Computed values

Crystal & Space group & Functional & Shear modulus [GPa] & Young's modulus [GPa] \\
\hline
LiSc3O4 & #139 & r2SCAN meta-GGA & 121 & 295 \\
boron subarsenide (B6As) & - & r2SCAN+rVV10 & 184 & 419 \\
LaYZnAl3 & R3m & r2SCAN meta-GGA & 45 & 113 \\
ScZrTcRu & F-43m & r2SCAN meta-GGA & 58 & 156 \\
Pt7Cu5 & Pmm2 & r2SCAN+rVV10 & 76 & 205 \\
YCu4Hg & #216 & r2SCAN meta-GGA & 52 & 136 \\
VCo4Ga3 & I4/mmm & r2SCAN meta-GGA & 90 & 234 \\
MnPtSO6 & #163 & r2SCAN+U & 76 & 195 \\